DFT results

Within HSE06, the (100) face of monoclinic Pt6Ag5 [C2/m] (7.4 Å thick film) (remark: doubtful: it includes the strain energy of another functional's geometry) is found to have a specific surface energy of 1.68 J m-2. Within r2SCAN, a neutral N vacancy (next to 1 Mo and 3 W) in WMo2AlN4 [P3m1] (32-atom cell) is found to have an average DOS within approximately ±0.4 eV of the Fermi level of 0.455 states/eV per atom. Within rVV10, As incorporated on the S sublattice in 2H-niobium disulfide [P63/mmc] (1-in-16 replacement) (remark: doubtful: the cells may differ in a second way, such as a distortion that only some of them made, so their differences needn't come from the stated change) is found to have an average DOS within approximately ±0.4 eV of the Fermi level of 0.663 states/eV per atom. Within LDA, Ni substituting for Ag in LaAgCdP2 [P3m1] (1 in 9) is found to have a computed largest energy gap near the Fermi level of 0.358 eV and a computed HOMO-LUMO energy gap ΔE_HL of 0.000 eV.